Calculated properties

We ran LAK on H-phase Ti2AlC (remark: not checked against measurements) and found that its ρ₀λ product along a (constant mean free path approximation) is 12.3 ×10⁻¹⁶ Ω m², its ρλ along the c axis at constant λ is 49.1 ×10⁻¹⁶ Ω m² and its direction-averaged ρ₀λ product (constant mean free path approximation) is 16.4 ×10⁻¹⁶ Ω m².
When β-LiSn (r2SCAN structure) is calculated with r²SCAN + SOC, the ρ₀λ product along a (constant mean free path approximation) is 20.3 ×10⁻¹⁶ Ω m², the ρλ along the c axis at constant λ is 21.2 ×10⁻¹⁶ Ω m² and the ratio λ/⟨σ⟩ of mean free path to direction-averaged conductivity (constant λ) is 20.6 ×10⁻¹⁶ Ω m².
When YPt2Sn in P6_3/mmc, hexagonal (r2SCAN structure) is calculated with HSE06, the ρ₀λ product along a (constant mean free path approximation) is 12.0 ×10⁻¹⁶ Ω m², the ρλ along the c axis at constant λ is 28.7 ×10⁻¹⁶ Ω m² and the ratio λ/⟨σ⟩ of mean free path to direction-averaged conductivity (constant λ) is 14.9 ×10⁻¹⁶ Ω m².
When NbBe3 in R-3m, rhombohedral (r2SCAN structure) is calculated with HSE06, the ρ₀λ product along a (constant mean free path approximation) is 18.1 ×10⁻¹⁶ Ω m², the ρλ along the c axis at constant λ is 24.8 ×10⁻¹⁶ Ω m² and the ratio λ/⟨σ⟩ of mean free path to direction-averaged conductivity (constant λ) is 19.9 ×10⁻¹⁶ Ω m².